Relaxed structures from a DFT study of Ir(CH2CHCH2)(CO)3 adsorbed on Ir(111) precovered with 7.4 O per nm²

They can include metastable forms and reference structures, such as a clean host or a free molecule. Learned potentials proposed many of the starting structures, and made any amorphous part.

A slab (C6H5Ir151O15), relaxed in rev-vdW-DF2 with the first 100 atoms held:
177
Lattice="13.643 0 0 -6.8215 11.8152 0 0 0 30" pbc="T T F"
Ir 1.364 0.788 6
Ir 4.093 0.788 6
Ir 6.821 0.788 6
Ir 9.55 0.788 6
Ir 12.279 0.788 6
Ir 0 3.151 6
Ir 2.729 3.151 6
Ir 5.457 3.151 6
Ir 8.186 3.151 6
Ir 10.914 3.151 6
Ir -1.364 5.514 6
Ir 1.364 5.514 6
Ir 4.093 5.514 6
Ir 6.822 5.514 6
Ir 9.55 5.514 6
Ir -2.729 7.877 6
Ir 0 7.877 6
Ir 2.729 7.877 6
Ir 5.457 7.877 6
Ir 8.186 7.877 6
Ir -4.093 10.24 6
Ir -1.364 10.24 6
Ir 1.364 10.24 6
Ir 4.093 10.24 6
Ir 6.822 10.24 6
Ir 0 0 8.228
Ir 2.729 0 8.228
Ir 5.457 0 8.228
Ir 8.186 0 8.228
Ir 10.914 0 8.228
Ir -1.364 2.363 8.228
Ir 1.364 2.363 8.228
Ir 4.093 2.363 8.228
Ir 6.822 2.363 8.228
Ir 9.55 2.363 8.228
Ir -2.729 4.726 8.228
Ir 0 4.726 8.228
Ir 2.729 4.726 8.228
Ir 5.457 4.726 8.228
Ir 8.186 4.726 8.228
Ir -4.093 7.089 8.228
Ir -1.364 7.089 8.228
Ir 1.364 7.089 8.228
Ir 4.093 7.089 8.228
Ir 6.821 7.089 8.228
Ir -5.457 9.452 8.228
Ir -2.729 9.452 8.228
Ir 0 9.452 8.228
Ir 2.729 9.452 8.228
Ir 5.457 9.452 8.228
Ir 0 1.575 10.456
Ir 2.729 1.575 10.456
Ir 5.457 1.575 10.456
Ir 8.186 1.575 10.456
Ir 10.914 1.575 10.456
Ir -1.364 3.938 10.456
Ir 1.364 3.938 10.456
Ir 4.093 3.938 10.456
Ir 6.822 3.938 10.456
Ir 9.55 3.938 10.456
Ir -2.729 6.301 10.456
Ir 0 6.301 10.456
Ir 2.729 6.301 10.456
Ir 5.457 6.301 10.456
Ir 8.186 6.301 10.456
Ir -4.093 8.665 10.456
Ir -1.364 8.665 10.456
Ir 1.364 8.665 10.456
Ir 4.093 8.665 10.456
Ir 6.821 8.665 10.456
Ir -5.457 11.027 10.456
Ir -2.729 11.027 10.456
Ir 0 11.027 10.456
Ir 2.729 11.027 10.456
Ir 5.457 11.027 10.456
Ir 1.364 0.788 12.684
Ir 4.093 0.788 12.684
Ir 6.821 0.788 12.684
Ir 9.55 0.788 12.684
Ir 12.279 0.788 12.684
Ir 0 3.151 12.684
Ir 2.729 3.151 12.684
Ir 5.457 3.151 12.684
Ir 8.186 3.151 12.684
Ir 10.914 3.151 12.684
Ir -1.364 5.514 12.684
Ir 1.364 5.514 12.684
Ir 4.093 5.514 12.684
Ir 6.822 5.514 12.684
Ir 9.55 5.514 12.684
Ir -2.729 7.877 12.684
Ir 0 7.877 12.684
Ir 2.729 7.877 12.684
Ir 5.457 7.877 12.684
Ir 8.186 7.877 12.684
Ir -4.093 10.24 12.684
Ir -1.364 10.24 12.684
Ir 1.364 10.24 12.684
Ir 4.093 10.24 12.684
Ir 6.822 10.24 12.684
Ir 2.728 0.013 14.891
Ir 10.902 0 14.898
Ir 12.264 2.342 14.887
Ir 1.357 2.37 14.889
Ir 6.813 2.381 14.898
Ir 9.541 2.373 14.909
Ir -2.732 4.73 14.936
Ir 0.001 4.743 14.924
Ir 2.718 4.745 14.901
Ir 5.44 4.717 14.894
Ir 8.213 4.737 14.912
Ir -1.369 7.081 14.894
Ir 1.373 7.097 14.92
Ir 4.108 7.098 14.929
Ir 6.808 7.078 14.891
Ir 9.55 7.086 14.944
Ir -2.728 9.442 14.925
Ir 2.717 9.445 14.889
Ir 5.453 9.432 14.905
Ir -5.463 9.466 14.887
Ir 0.007 9.461 14.917
Ir -1.367 11.799 14.918
Ir 1.381 11.81 14.881
Ir 6.807 11.8 14.908
Ir 4.088 2.36 14.951
Ir -1.332 3.902 17.047
Ir -0.081 1.557 17.084
Ir 8.203 1.601 17.059
Ir 10.893 1.598 17.116
Ir 6.863 3.925 17.102
Ir 1.315 3.977 17.133
Ir -4.08 8.659 17.135
Ir -1.38 8.659 17.104
Ir 6.788 8.676 17.115
Ir 5.456 11.021 17.073
Ir 2.653 1.589 17.231
Ir 5.531 1.678 17.158
Ir 4.118 3.914 17.168
Ir 9.591 3.891 17.215
Ir -0.015 6.232 17.194
Ir 8.22 6.241 17.164
Ir 2.688 6.284 17.169
Ir 5.501 6.324 17.18
Ir 1.376 8.672 17.223
Ir 4.188 8.657 17.197
Ir -5.536 11.015 17.18
Ir -2.67 10.966 17.177
Ir -0.028 11.054 17.167
Ir 2.777 11.089 17.169
Ir -2.745 6.29 17.409
O 4.167 0.78 18.374
O 4.101 5.503 18.425
O -0.09 7.859 18.446
O 2.783 7.86 18.449
O 8.127 7.899 18.397
O -4.102 10.233 18.441
O 1.367 10.317 18.435
O 1.194 0.8 18.463
O 6.904 0.882 18.457
O 2.638 3.239 18.455
O 6.865 5.413 18.469
O 4.191 10.311 18.479
C -2.966 6.923 19.149
C 10.543 1.888 19.199
C 9.928 3.249 19.313
Ir -1.178 4.981 19.381
H 9.882 1.079 19.539
H 8.856 3.212 19.587
H 11.523 1.802 19.688
C -0.182 3.619 20.148
O -3.26 7.442 20.146
C 10.646 4.181 20.239
H 10.028 5.04 20.525
O 0.409 2.787 20.684
C -0.781 6.155 20.835
H 10.939 3.641 21.152
O -0.452 6.833 21.702

A slab (C6H5Ir151O15), relaxed in rev-vdW-DF2 with the first 100 atoms held:
177
Lattice="13.643 0 0 -6.8215 11.8152 0 0 0 30" pbc="T T F"
Ir 1.364 0.788 6
Ir 4.093 0.788 6
Ir 6.821 0.788 6
Ir 9.55 0.788 6
Ir 12.279 0.788 6
Ir 0 3.151 6
Ir 2.729 3.151 6
Ir 5.457 3.151 6
Ir 8.186 3.151 6
Ir 10.914 3.151 6
Ir -1.364 5.514 6
Ir 1.364 5.514 6
Ir 4.093 5.514 6
Ir 6.822 5.514 6
Ir 9.55 5.514 6
Ir -2.729 7.877 6
Ir 0 7.877 6
Ir 2.729 7.877 6
Ir 5.457 7.877 6
Ir 8.186 7.877 6
Ir -4.093 10.24 6
Ir -1.364 10.24 6
Ir 1.364 10.24 6
Ir 4.093 10.24 6
Ir 6.822 10.24 6
Ir 0 0 8.228
Ir 2.729 0 8.228
Ir 5.457 0 8.228
Ir 8.186 0 8.228
Ir 10.914 0 8.228
Ir -1.364 2.363 8.228
Ir 1.364 2.363 8.228
Ir 4.093 2.363 8.228
Ir 6.822 2.363 8.228
Ir 9.55 2.363 8.228
Ir -2.729 4.726 8.228
Ir 0 4.726 8.228
Ir 2.729 4.726 8.228
Ir 5.457 4.726 8.228
Ir 8.186 4.726 8.228
Ir -4.093 7.089 8.228
Ir -1.364 7.089 8.228
Ir 1.364 7.089 8.228
Ir 4.093 7.089 8.228
Ir 6.821 7.089 8.228
Ir -5.457 9.452 8.228
Ir -2.729 9.452 8.228
Ir 0 9.452 8.228
Ir 2.729 9.452 8.228
Ir 5.457 9.452 8.228
Ir 0 1.575 10.456
Ir 2.729 1.575 10.456
Ir 5.457 1.575 10.456
Ir 8.186 1.575 10.456
Ir 10.914 1.575 10.456
Ir -1.364 3.938 10.456
Ir 1.364 3.938 10.456
Ir 4.093 3.938 10.456
Ir 6.822 3.938 10.456
Ir 9.55 3.938 10.456
Ir -2.729 6.301 10.456
Ir 0 6.301 10.456
Ir 2.729 6.301 10.456
Ir 5.457 6.301 10.456
Ir 8.186 6.301 10.456
Ir -4.093 8.665 10.456
Ir -1.364 8.665 10.456
Ir 1.364 8.665 10.456
Ir 4.093 8.665 10.456
Ir 6.821 8.665 10.456
Ir -5.457 11.027 10.456
Ir -2.729 11.027 10.456
Ir 0 11.027 10.456
Ir 2.729 11.027 10.456
Ir 5.457 11.027 10.456
Ir 1.364 0.788 12.684
Ir 4.093 0.788 12.684
Ir 6.821 0.788 12.684
Ir 9.55 0.788 12.684
Ir 12.279 0.788 12.684
Ir 0 3.151 12.684
Ir 2.729 3.151 12.684
Ir 5.457 3.151 12.684
Ir 8.186 3.151 12.684
Ir 10.914 3.151 12.684
Ir -1.364 5.514 12.684
Ir 1.364 5.514 12.684
Ir 4.093 5.514 12.684
Ir 6.822 5.514 12.684
Ir 9.55 5.514 12.684
Ir -2.729 7.877 12.684
Ir 0 7.877 12.684
Ir 2.729 7.877 12.684
Ir 5.457 7.877 12.684
Ir 8.186 7.877 12.684
Ir -4.093 10.24 12.684
Ir -1.364 10.24 12.684
Ir 1.364 10.24 12.684
Ir 4.093 10.24 12.684
Ir 6.822 10.24 12.684
Ir 2.717 0.005 14.915
Ir 12.264 2.346 14.884
Ir 1.355 2.371 14.884
Ir 4.087 2.355 14.94
Ir 6.812 2.382 14.9
Ir 9.542 2.371 14.915
Ir -2.733 4.731 14.935
Ir 0.001 4.74 14.92
Ir 2.72 4.747 14.902
Ir 5.442 4.719 14.894
Ir 8.208 4.732 14.909
Ir -1.369 7.082 14.893
Ir 1.372 7.097 14.919
Ir 4.109 7.098 14.927
Ir 6.815 7.092 14.916
Ir 9.551 7.069 14.918
Ir -2.729 9.44 14.908
Ir 2.719 9.445 14.886
Ir 5.45 9.432 14.914
Ir -5.455 9.465 14.889
Ir 0.009 9.458 14.919
Ir -1.36 11.805 14.894
Ir 1.384 11.812 14.883
Ir 4.09 11.805 14.922
Ir 6.792 11.808 14.896
Ir -1.337 3.907 17.043
Ir -0.078 1.595 17.109
Ir 8.189 1.608 17.059
Ir 10.896 1.599 17.118
Ir 6.858 3.93 17.103
Ir 1.317 3.982 17.134
Ir -4.04 8.692 17.107
Ir -1.424 8.694 17.119
Ir -2.727 10.928 17.129
Ir 2.669 1.592 17.201
Ir 5.511 1.661 17.167
Ir 4.126 3.912 17.164
Ir 9.592 3.897 17.22
Ir -0.016 6.232 17.185
Ir 8.242 6.235 17.156
Ir 2.683 6.286 17.163
Ir 5.511 6.34 17.186
Ir 4.147 8.636 17.196
Ir 6.785 8.642 17.162
Ir 1.363 8.675 17.223
Ir -5.439 11.02 17.158
Ir -0.039 11.057 17.16
Ir 2.749 11.092 17.165
Ir 5.42 11.082 17.158
Ir -2.733 6.277 17.404
O 4.138 0.691 18.364
O 1.241 0.823 18.43
O 2.654 3.224 18.444
O 4.109 5.503 18.414
O -0.118 7.873 18.421
O 8.245 7.906 18.389
O 6.815 10.25 18.42
O 1.351 10.319 18.433
O 6.885 0.876 18.456
O 6.871 5.418 18.472
O 2.748 7.839 18.466
O 4.1 10.281 18.468
C -2.94 6.937 19.139
C 10.545 1.895 19.201
C 9.934 3.257 19.316
Ir -1.156 4.973 19.377
H 9.882 1.087 19.538
H 8.864 3.224 19.597
H 11.523 1.806 19.693
O -3.215 7.461 20.138
C -0.171 3.608 20.152
C 10.66 4.189 20.236
H 10.051 5.054 20.517
O 0.417 2.776 20.69
C -0.752 6.152 20.826
H 10.948 3.651 21.153
O -0.425 6.836 21.688

A slab (C6H5Ir151O15), relaxed in rev-vdW-DF2 with the first 100 atoms held:
177
Lattice="13.643 0 0 -6.8215 11.8152 0 0 0 30" pbc="T T F"
Ir 1.364 0.788 6
Ir 4.093 0.788 6
Ir 6.821 0.788 6
Ir 9.55 0.788 6
Ir 12.279 0.788 6
Ir 0 3.151 6
Ir 2.729 3.151 6
Ir 5.457 3.151 6
Ir 8.186 3.151 6
Ir 10.914 3.151 6
Ir -1.364 5.514 6
Ir 1.364 5.514 6
Ir 4.093 5.514 6
Ir 6.822 5.514 6
Ir 9.55 5.514 6
Ir -2.729 7.877 6
Ir 0 7.877 6
Ir 2.729 7.877 6
Ir 5.457 7.877 6
Ir 8.186 7.877 6
Ir -4.093 10.24 6
Ir -1.364 10.24 6
Ir 1.364 10.24 6
Ir 4.093 10.24 6
Ir 6.822 10.24 6
Ir 0 0 8.228
Ir 2.729 0 8.228
Ir 5.457 0 8.228
Ir 8.186 0 8.228
Ir 10.914 0 8.228
Ir -1.364 2.363 8.228
Ir 1.364 2.363 8.228
Ir 4.093 2.363 8.228
Ir 6.822 2.363 8.228
Ir 9.55 2.363 8.228
Ir -2.729 4.726 8.228
Ir 0 4.726 8.228
Ir 2.729 4.726 8.228
Ir 5.457 4.726 8.228
Ir 8.186 4.726 8.228
Ir -4.093 7.089 8.228
Ir -1.364 7.089 8.228
Ir 1.364 7.089 8.228
Ir 4.093 7.089 8.228
Ir 6.821 7.089 8.228
Ir -5.457 9.452 8.228
Ir -2.729 9.452 8.228
Ir 0 9.452 8.228
Ir 2.729 9.452 8.228
Ir 5.457 9.452 8.228
Ir 0 1.575 10.456
Ir 2.729 1.575 10.456
Ir 5.457 1.575 10.456
Ir 8.186 1.575 10.456
Ir 10.914 1.575 10.456
Ir -1.364 3.938 10.456
Ir 1.364 3.938 10.456
Ir 4.093 3.938 10.456
Ir 6.822 3.938 10.456
Ir 9.55 3.938 10.456
Ir -2.729 6.301 10.456
Ir 0 6.301 10.456
Ir 2.729 6.301 10.456
Ir 5.457 6.301 10.456
Ir 8.186 6.301 10.456
Ir -4.093 8.665 10.456
Ir -1.364 8.665 10.456
Ir 1.364 8.665 10.456
Ir 4.093 8.665 10.456
Ir 6.821 8.665 10.456
Ir -5.457 11.027 10.456
Ir -2.729 11.027 10.456
Ir 0 11.027 10.456
Ir 2.729 11.027 10.456
Ir 5.457 11.027 10.456
Ir 1.364 0.788 12.684
Ir 4.093 0.788 12.684
Ir 6.821 0.788 12.684
Ir 9.55 0.788 12.684
Ir 12.279 0.788 12.684
Ir 0 3.151 12.684
Ir 2.729 3.151 12.684
Ir 5.457 3.151 12.684
Ir 8.186 3.151 12.684
Ir 10.914 3.151 12.684
Ir -1.364 5.514 12.684
Ir 1.364 5.514 12.684
Ir 4.093 5.514 12.684
Ir 6.822 5.514 12.684
Ir 9.55 5.514 12.684
Ir -2.729 7.877 12.684
Ir 0 7.877 12.684
Ir 2.729 7.877 12.684
Ir 5.457 7.877 12.684
Ir 8.186 7.877 12.684
Ir -4.093 10.24 12.684
Ir -1.364 10.24 12.684
Ir 1.364 10.24 12.684
Ir 4.093 10.24 12.684
Ir 6.822 10.24 12.684
Ir -0.001 0.014 14.885
Ir 5.466 -0.001 14.886
Ir 8.172 0.002 14.891
Ir 10.915 0.011 14.918
Ir -1.365 2.369 14.924
Ir 1.386 2.375 14.923
Ir 4.085 2.383 14.877
Ir 6.809 2.371 14.915
Ir 9.541 2.376 14.89
Ir -2.726 4.741 14.889
Ir 0.015 4.699 14.916
Ir 5.446 4.726 14.909
Ir 8.194 4.715 14.888
Ir -1.377 7.102 14.921
Ir 1.349 7.08 14.903
Ir 4.111 7.078 14.895
Ir 6.837 7.097 14.921
Ir 9.547 7.073 14.924
Ir 0.001 9.434 14.918
Ir 8.182 9.435 14.906
Ir -2.734 9.467 14.893
Ir 2.74 9.46 14.911
Ir 5.447 9.45 14.892
Ir -4.097 11.803 14.908
Ir 2.738 4.72 14.961
Ir 2.725 1.549 17.08
Ir 0.036 1.573 17.113
Ir 5.486 1.595 17.12
Ir 8.109 1.61 17.14
Ir -1.315 3.939 17.13
Ir 6.818 3.878 17.104
Ir 5.445 6.248 17.139
Ir 0.035 6.281 17.095
Ir 2.723 6.294 17.093
Ir 1.32 8.579 17.146
Ir -4.127 8.697 17.124
Ir -5.454 11.018 17.085
Ir 5.458 11.044 17.127
Ir -0.005 11.084 17.138
Ir 10.962 1.524 17.16
Ir 9.51 3.882 17.181
Ir -2.732 6.311 17.245
Ir 8.169 6.321 17.183
Ir -1.343 8.646 17.176
Ir 4.097 8.71 17.16
Ir 6.893 8.67 17.183
Ir -2.795 11.039 17.169
Ir 2.811 11.029 17.165
Ir 1.338 3.851 17.352
Ir 4.058 3.953 17.4
O 4.085 0.846 18.446
O 9.471 0.836 18.42
O 10.97 3.101 18.418
O 6.804 5.419 18.441
O 5.473 7.874 18.419
O 1.386 10.222 18.369
O -1.374 10.264 18.422
O -1.251 5.52 18.46
O 9.501 5.477 18.456
O 2.72 7.882 18.454
O -2.806 7.977 18.46
O 6.828 10.333 18.456
C 4.716 3.488 19.09
C 0.179 1.696 19.212
Ir 2.526 5.05 19.425
C 0.659 3.086 19.459
H 0.868 0.923 19.579
H -0.833 1.532 19.613
H -0.168 3.771 19.679
O 5.177 3.16 20.104
H 2.568 2.49 20.319
C 1.215 6.057 20.28
C 1.812 3.285 20.365
C 3.793 5.712 20.657
O 0.439 6.697 20.84
H 1.528 3.497 21.405
O 4.571 6.149 21.382

A slab (C6H5Ir151O15), relaxed in rev-vdW-DF2 with the first 100 atoms held:
177
Lattice="13.643 0 0 -6.8215 11.8152 0 0 0 30" pbc="T T F"
Ir 1.364 0.788 6
Ir 4.093 0.788 6
Ir 6.821 0.788 6
Ir 9.55 0.788 6
Ir 12.279 0.788 6
Ir 0 3.151 6
Ir 2.729 3.151 6
Ir 5.457 3.151 6
Ir 8.186 3.151 6
Ir 10.914 3.151 6
Ir -1.364 5.514 6
Ir 1.364 5.514 6
Ir 4.093 5.514 6
Ir 6.822 5.514 6
Ir 9.55 5.514 6
Ir -2.729 7.877 6
Ir 0 7.877 6
Ir 2.729 7.877 6
Ir 5.457 7.877 6
Ir 8.186 7.877 6
Ir -4.093 10.24 6
Ir -1.364 10.24 6
Ir 1.364 10.24 6
Ir 4.093 10.24 6
Ir 6.822 10.24 6
Ir 0 0 8.228
Ir 2.729 0 8.228
Ir 5.457 0 8.228
Ir 8.186 0 8.228
Ir 10.914 0 8.228
Ir -1.364 2.363 8.228
Ir 1.364 2.363 8.228
Ir 4.093 2.363 8.228
Ir 6.822 2.363 8.228
Ir 9.55 2.363 8.228
Ir -2.729 4.726 8.228
Ir 0 4.726 8.228
Ir 2.729 4.726 8.228
Ir 5.457 4.726 8.228
Ir 8.186 4.726 8.228
Ir -4.093 7.089 8.228
Ir -1.364 7.089 8.228
Ir 1.364 7.089 8.228
Ir 4.093 7.089 8.228
Ir 6.821 7.089 8.228
Ir -5.457 9.452 8.228
Ir -2.729 9.452 8.228
Ir 0 9.452 8.228
Ir 2.729 9.452 8.228
Ir 5.457 9.452 8.228
Ir 0 1.575 10.456
Ir 2.729 1.575 10.456
Ir 5.457 1.575 10.456
Ir 8.186 1.575 10.456
Ir 10.914 1.575 10.456
Ir -1.364 3.938 10.456
Ir 1.364 3.938 10.456
Ir 4.093 3.938 10.456
Ir 6.822 3.938 10.456
Ir 9.55 3.938 10.456
Ir -2.729 6.301 10.456
Ir 0 6.301 10.456
Ir 2.729 6.301 10.456
Ir 5.457 6.301 10.456
Ir 8.186 6.301 10.456
Ir -4.093 8.665 10.456
Ir -1.364 8.665 10.456
Ir 1.364 8.665 10.456
Ir 4.093 8.665 10.456
Ir 6.821 8.665 10.456
Ir -5.457 11.027 10.456
Ir -2.729 11.027 10.456
Ir 0 11.027 10.456
Ir 2.729 11.027 10.456
Ir 5.457 11.027 10.456
Ir 1.364 0.788 12.684
Ir 4.093 0.788 12.684
Ir 6.821 0.788 12.684
Ir 9.55 0.788 12.684
Ir 12.279 0.788 12.684
Ir 0 3.151 12.684
Ir 2.729 3.151 12.684
Ir 5.457 3.151 12.684
Ir 8.186 3.151 12.684
Ir 10.914 3.151 12.684
Ir -1.364 5.514 12.684
Ir 1.364 5.514 12.684
Ir 4.093 5.514 12.684
Ir 6.822 5.514 12.684
Ir 9.55 5.514 12.684
Ir -2.729 7.877 12.684
Ir 0 7.877 12.684
Ir 2.729 7.877 12.684
Ir 5.457 7.877 12.684
Ir 8.186 7.877 12.684
Ir -4.093 10.24 12.684
Ir -1.364 10.24 12.684
Ir 1.364 10.24 12.684
Ir 4.093 10.24 12.684
Ir 6.822 10.24 12.684
Ir 5.467 0.003 14.87
Ir 8.186 0.003 14.942
Ir 10.91 0.002 14.863
Ir 13.628 0.003 14.902
Ir 12.281 2.345 14.928
Ir 1.372 2.37 14.918
Ir 4.08 2.355 14.903
Ir 6.829 2.367 14.945
Ir 9.553 2.37 14.869
Ir -2.727 4.727 14.918
Ir -0.011 4.726 14.866
Ir 2.713 4.741 14.923
Ir 5.463 4.718 14.895
Ir 8.19 4.742 14.902
Ir -1.36 7.099 14.923
Ir 1.357 7.093 14.865
Ir 4.08 7.088 14.938
Ir 6.817 7.09 14.863
Ir 9.54 7.082 14.897
Ir 0.001 9.44 14.919
Ir 5.459 9.432 14.916
Ir -5.446 9.466 14.918
Ir -2.734 9.456 14.927
Ir 2.726 9.471 14.899
Ir -4.079 11.811 14.889
Ir -0.074 1.507 17.144
Ir 2.752 1.617 17.137
Ir 5.475 1.599 17.13
Ir 10.907 1.572 17.122
Ir -1.451 3.946 17.134
Ir 4.084 3.938 17.063
Ir -2.707 6.216 17.135
Ir -0.008 6.296 17.131
Ir 5.431 6.288 17.119
Ir 1.361 8.666 17.128
Ir 6.82 8.668 17.104
Ir -5.472 11.02 17.064
Ir 0.03 11.011 17.117
Ir 5.485 11.018 17.098
Ir 8.119 1.528 17.211
Ir 1.406 3.917 17.183
Ir 6.756 3.922 17.174
Ir 9.604 3.988 17.151
Ir 2.772 6.269 17.2
Ir 8.193 6.297 17.203
Ir -1.269 8.612 17.175
Ir 4.187 8.619 17.189
Ir -4.112 8.721 17.169
Ir -2.752 11.013 17.194
Ir 2.695 11.013 17.196
O -0.084 3.142 18.405
O 8.248 3.19 18.406
O -2.715 7.794 18.402
O 2.706 7.903 18.436
O 4.169 10.254 18.44
O 4.135 0.845 18.465
O 9.587 0.821 18.461
O 1.319 5.527 18.453
O 6.732 5.52 18.461
O 8.126 7.941 18.477
O -1.291 10.245 18.456
O 1.284 0.655 18.604
H -4.923 10.228 19.441
H 6.463 10.075 20.36
C -0.692 1.493 20.472
O 11.878 1.881 20.549
C -5.061 10.45 20.505
C 2.183 2.371 20.574
O 2.826 3.313 20.64
H -3.086 11.298 20.621
Ir 1.097 0.745 20.807
C 7.262 10.412 21.026
C -4.008 11.113 21.179
H 7.085 10.243 22.091
H -3.904 11.044 22.263
C 0.945 0.924 22.686
O 0.838 1.018 23.825

A slab (C6H5Ir151O15), relaxed in rev-vdW-DF2 with the first 100 atoms held:
177
Lattice="13.643 0 0 -6.8215 11.8152 0 0 0 30" pbc="T T F"
Ir 1.364 0.788 6
Ir 4.093 0.788 6
Ir 6.821 0.788 6
Ir 9.55 0.788 6
Ir 12.279 0.788 6
Ir 0 3.151 6
Ir 2.729 3.151 6
Ir 5.457 3.151 6
Ir 8.186 3.151 6
Ir 10.914 3.151 6
Ir -1.364 5.514 6
Ir 1.364 5.514 6
Ir 4.093 5.514 6
Ir 6.822 5.514 6
Ir 9.55 5.514 6
Ir -2.729 7.877 6
Ir 0 7.877 6
Ir 2.729 7.877 6
Ir 5.457 7.877 6
Ir 8.186 7.877 6
Ir -4.093 10.24 6
Ir -1.364 10.24 6
Ir 1.364 10.24 6
Ir 4.093 10.24 6
Ir 6.822 10.24 6
Ir 0 0 8.228
Ir 2.729 0 8.228
Ir 5.457 0 8.228
Ir 8.186 0 8.228
Ir 10.914 0 8.228
Ir -1.364 2.363 8.228
Ir 1.364 2.363 8.228
Ir 4.093 2.363 8.228
Ir 6.822 2.363 8.228
Ir 9.55 2.363 8.228
Ir -2.729 4.726 8.228
Ir 0 4.726 8.228
Ir 2.729 4.726 8.228
Ir 5.457 4.726 8.228
Ir 8.186 4.726 8.228
Ir -4.093 7.089 8.228
Ir -1.364 7.089 8.228
Ir 1.364 7.089 8.228
Ir 4.093 7.089 8.228
Ir 6.821 7.089 8.228
Ir -5.457 9.452 8.228
Ir -2.729 9.452 8.228
Ir 0 9.452 8.228
Ir 2.729 9.452 8.228
Ir 5.457 9.452 8.228
Ir 0 1.575 10.456
Ir 2.729 1.575 10.456
Ir 5.457 1.575 10.456
Ir 8.186 1.575 10.456
Ir 10.914 1.575 10.456
Ir -1.364 3.938 10.456
Ir 1.364 3.938 10.456
Ir 4.093 3.938 10.456
Ir 6.822 3.938 10.456
Ir 9.55 3.938 10.456
Ir -2.729 6.301 10.456
Ir 0 6.301 10.456
Ir 2.729 6.301 10.456
Ir 5.457 6.301 10.456
Ir 8.186 6.301 10.456
Ir -4.093 8.665 10.456
Ir -1.364 8.665 10.456
Ir 1.364 8.665 10.456
Ir 4.093 8.665 10.456
Ir 6.821 8.665 10.456
Ir -5.457 11.027 10.456
Ir -2.729 11.027 10.456
Ir 0 11.027 10.456
Ir 2.729 11.027 10.456
Ir 5.457 11.027 10.456
Ir 1.364 0.788 12.684
Ir 4.093 0.788 12.684
Ir 6.821 0.788 12.684
Ir 9.55 0.788 12.684
Ir 12.279 0.788 12.684
Ir 0 3.151 12.684
Ir 2.729 3.151 12.684
Ir 5.457 3.151 12.684
Ir 8.186 3.151 12.684
Ir 10.914 3.151 12.684
Ir -1.364 5.514 12.684
Ir 1.364 5.514 12.684
Ir 4.093 5.514 12.684
Ir 6.822 5.514 12.684
Ir 9.55 5.514 12.684
Ir -2.729 7.877 12.684
Ir 0 7.877 12.684
Ir 2.729 7.877 12.684
Ir 5.457 7.877 12.684
Ir 8.186 7.877 12.684
Ir -4.093 10.24 12.684
Ir -1.364 10.24 12.684
Ir 1.364 10.24 12.684
Ir 4.093 10.24 12.684
Ir 6.822 10.24 12.684
Ir 13.624 0.004 14.924
Ir 1.363 2.346 14.925
Ir 4.093 2.371 14.913
Ir 6.809 2.358 14.89
Ir 9.543 2.351 14.92
Ir 12.27 2.362 14.859
Ir -2.727 4.722 14.907
Ir -0.004 4.734 14.885
Ir 2.711 4.737 14.92
Ir 5.465 4.717 14.897
Ir 8.184 4.74 14.88
Ir -4.088 7.096 14.885
Ir -1.372 7.11 14.896
Ir 1.373 7.108 14.917
Ir 4.095 7.106 14.89
Ir 6.835 7.084 14.94
Ir 8.192 9.434 14.898
Ir -2.757 9.456 14.921
Ir 0.016 9.452 14.913
Ir 2.725 9.457 14.863
Ir 5.44 9.455 14.924
Ir -4.099 11.805 14.919
Ir -1.356 11.81 14.888
Ir 4.083 11.801 14.924
Ir 8.181 0.007 14.954
Ir 10.884 1.606 17.126
Ir -1.402 3.943 17.098
Ir 6.831 3.947 17.109
Ir 9.596 3.945 17.104
Ir 1.283 4.023 17.145
Ir 4.198 3.95 17.146
Ir -2.767 6.242 17.1
Ir -0.023 6.309 17.118
Ir 5.477 6.302 17.082
Ir -1.401 8.634 17.104
Ir 6.804 8.625 17.116
Ir -5.442 11.002 17.112
Ir 2.681 1.489 17.152
Ir 0.019 1.59 17.191
Ir 5.435 1.64 17.176
Ir 8.263 1.607 17.176
Ir 2.675 6.263 17.176
Ir 8.133 6.322 17.217
Ir 1.349 8.63 17.191
Ir 4.12 8.61 17.201
Ir -2.804 10.994 17.174
Ir -0.036 11.019 17.227
Ir 5.469 11.032 17.222
Ir 2.722 11.064 17.209
Ir -4.115 8.653 17.349
O 2.715 3.152 18.324
O 6.841 0.864 18.425
O 12.216 0.877 18.45
O 8.217 3.252 18.448
O 4.157 5.531 18.439
O 4.084 10.22 18.45
O 6.908 10.177 18.45
O 4.044 0.779 18.47
O -0.08 3.227 18.462
C -1.342 7.038 18.466
O 2.715 7.822 18.463
O -1.45 10.179 18.451
O 1.363 10.21 18.461
C 7.822 6.367 19.231
C -4.159 8.922 19.312
Ir -3.912 6.796 19.458
O -1.573 7.1 19.678
O 6.899 6.165 19.95
O -4.24 9.757 20.133
H 10.668 4.275 20.384
H 8.869 4.539 20.706
C 9.873 4.967 20.674
C -3.421 6.087 21.484
H -2.37 6.255 21.727
H 8.23 6.956 21.703
C 9.305 7.139 21.659
H -3.986 8.077 22.089
